Simulation summary

Formula & Space group & System & lab value & Functional & Result \\
\hline
Lu3Cu3Sb4 & I-43d & - & - & r2SCAN+rVV10 & mass density 9.62 g/cm^3; E_compound − E_competing phases 3 meV per atom; cohesive energy per atom 4.46 eV/atom \\
RuRh4Ga2As & Pbam & - & - & DFT (r2SCAN) & mass density 10.91 g/cm^3; cohesive energy per atom 5.05 eV/atom; N(EF) 0.445 per eV per atom \\
CsLiZrSe3 & Cmcm & spin-paired calculation & - & DFT (r2SCAN) & mass density 4.68 g/cm^3; cohesive energy per atom 4.18 eV/atom \\
RhPS & Pca21 & - & RhPS (pyrite type): density = 6.14 g/cm³ (298 K, X-ray density) & DFT (PBE) & mass density 6.00 g/cm^3; E_compound − E_competing phases -186 meV per atom; cohesive energy per atom 4.84 eV/atom \\
Rb2AuInI6 & Cm & - & - & r2SCAN+rVV10 & mass density 4.91 g/cm^3; E_compound − E_competing phases 53 meV per atom; cohesive energy per atom 2.58 eV/atom \\
Ti4MnN2 & I4/mmm & - & - & DFT (r2SCAN) & mass density 5.57 g/cm^3; E_compound − E_competing phases 8 meV per atom; cohesive energy per atom 5.75 eV/atom; N(EF) 0.35 per eV per atom \\
Sr3I4 & P63/mmc & - & - & r2SCAN+rVV10 & mass density 4.16 g/cm^3; E_compound − E_competing phases 131 meV per atom; cohesive energy per atom 3.20 eV/atom \\
CdI2-type FeBr2 & - & - & density = 4.636 g/cm³ (298 K), cohesive energy = 3.09 eV per atom (heats of formation) & r2SCAN+rVV10 & mass density 4.79 g/cm^3; E_compound − E_competing phases -69 meV per atom; cohesive energy per atom 3.33 eV/atom \\
PdCuBe2 & Fm-3m & - & - & DFT (r2SCAN) & mass density 7.47 g/cm^3; E_compound − E_competing phases 21 meV per atom; cohesive energy per atom 4.22 eV/atom; N(EF) 0.29 per eV per atom \\
KN3 & P4/mmm & - & KN3 (I4/mcm): density = 2.038 g/cm³ & DFT (r2SCAN) & mass density 1.96 g/cm^3; cohesive energy per atom 3.97 eV/atom \\
SrYbHf2O6 & Pmc21 & - & - & DFT (r2SCAN) & mass density 8.99 g/cm^3; E_compound − E_competing phases 12 meV per atom; cohesive energy per atom 6.98 eV/atom \\
MnRuO4 & I41md & - & - & DFT (r2SCAN) & mass density 6.15 g/cm^3; E_compound − E_competing phases 3 meV per atom; cohesive energy per atom 5.08 eV/atom \\
NbS2IBr & P-1 & - & - & r2SCAN+rVV10 & mass density 4.54 g/cm^3; E_compound − E_competing phases 2 meV per atom; cohesive energy per atom 4.06 eV/atom \\
LaTe2 & Pma2 & - & LaTe2 (Fe2As structure, P4/nmm): density = 6.82 g/cm³ & r2SCAN+rVV10 & mass density 6.81 g/cm^3; E_compound − E_competing phases -28 meV per atom; cohesive energy per atom 4.72 eV/atom; N(EF) 0.09 per eV per atom \\
Bi2C40(CO3)3 & R3 & - & - & r2SCAN+rVV10 & mass density 3.44 g/cm^3; N(EF) 0.01 per eV per atom \\
LaCd3Bi3 & R-3 & - & - & DFT (r2SCAN) & mass density 8.09 g/cm^3; E_compound − E_competing phases 5 meV per atom; cohesive energy per atom 2.38 eV/atom; N(EF) 0.01 per eV per atom \\